1. SnPb2Mg3Se6 [C2/m], (010) surface, 18.5 Å film: r2SCAN meta-GGA VBM depth below vacuum 4.10 eV
2. skippenite (Bi2Se2Te) [R-3m], sheet, 2 layers: DFT-LDA VBM depth below vacuum 5.52 eV